DFT results

Task: estimate the DFT-r2SCAN result for Ta4Ag7PdCu4 (space group I4mm).
Answer: formation energy 0.2 eV per atom

Task: estimate the WC result for neutral interstitial oxygen in InGaNAs (space group Cm) (32-atom cell, from the pure elements) (remark: doubtful: it includes the strain energy of another functional's geometry).
Answer: formation energy -1.4 eV

Task: estimate the DFT-PBEsol result for gold on the iron site in Hf2Fe3Pt (space group P63/mmc) (1 in 18) (remark: doubtful).
Answer: density of states within about 0.4 eV of the Fermi level 0.970 states/eV per atom, spin polarisation near the Fermi level 1.30 %, net spin moment of the cell 1.425 μB and largest spin moment on one atom 1.689 μB

Task: estimate the r2SCAN+rVV10 result for Sc3Rh2 (space group P-3m1).
Answer: density of states within about 0.2 eV of the Fermi level 0.704 states/eV per atom

Task: estimate the HISS result for a neutral vacant yttrium site in Mg2Y2Cu (space group C2/c) (30-atom cell).
Answer: density of states within about 0.4 eV of the Fermi level 0.607 states/eV per atom

Task: estimate the MACE-MPA-0 (machine-learned potential) result for Sr2CaMg3 (space group P4/mmm) (remark: without LO-TO splitting).
Answer: highest zone-center phonon frequency 177 cm⁻¹

Task: estimate the PET-OMat-S (machine-learned potential) result for Ti2Co2Cu (space group P4/mbm).
Answer: volume 13 Å³ per atom

Q: What does HISS give for Zr4TiZn (space group Cmmm)?
A: The density of states within about 0.2 eV of the Fermi level is 0.788 states/eV per atom.

Task: estimate the PBEsol+DMFT result for HfFe5 (space group F-43m).
Answer: largest lasting moment of a d shell in the paramagnet 2.504 μB and largest instantaneous moment of a d shell 2.755 μB

Task: estimate the HISS result for the (1 1 0) La8AgCu2 surface (space group C2/m) (14.8 Å film) (remark: doubtful: it includes the strain energy of another functional's geometry).
Answer: surface energy 0.9 J/m²

Q: What does DFT-HSE06 give for the (100) surface of In2GaAs3 (space group Cmc21) (4.1 Å film)?
A: The electron affinity is 3.2 eV.

Q: What does HSEsol give for lead on the tin site in Cd2Sn2P3Sb (space group C2) (1 in 8)?
A: The computed widest gap near the Fermi level is 0.692 eV and the computed gap between filled and empty levels is 0.692 eV.

Task: estimate the HSE03+SOC result for the (0 0 1) BaIrIn2 surface (space group Cmcm) (4.0 Å film).
Answer: computed band gap 0.0 eV

Q: What does DFT-r2SCAN give for neutral interstitial nitrogen in Ta5Cu4Ge4 (space group P-1) (26-atom cell)?
A: The largest shift of a host atom is 0.199 Å.

Q: What does DFT-HSE06 give for the (111) surface of Cs2CeI6 (space group Fm-3m) (13.6 Å film) (remark: doubtful: it includes the strain energy of another functional's geometry)?
A: The surface energy is 0.0 J/m².

Q: What does r2SCAN+D3(BJ) give for the (10-11) MgZn2N2 surface (space group P-3m1) (7.7 Å film)?
A: The ionization potential is 4.0 eV.